DFT results

Q: What does MACE-MPA-0 (machine-learned potential) give for O incorporated on the N sublattice (site 5 of 5) in rhombohedral ordered In0.8Al0.2N (R3m) (1 out of 15)?
A: The substitution energy E_sub is -2.93 eV.